Simulation summary

With DFT-HSE06, we obtain for a V_O center in ferroelectric orthorhombic HfO2 (charge +1, spin 1/2, on the O site with 3 Hf at a mean 2.10 Å, about C1 symmetry, nucleus: Hf with 6 O at 2.03 to 2.18 Å, 3.9 Å from the atom with the most spin) (remark: hardly checked against measurements for such a metal; the electron may be partly the host's own; the orbital term is left out, and may be large; the isotropic part lacks core polarization) an A_iso(¹⁷⁷Hf) of 96.6 MHz and a dipolar ¹⁷⁷Hf hyperfine coupling constant T (A∥ = a_iso + 2T) of 7.84 MHz.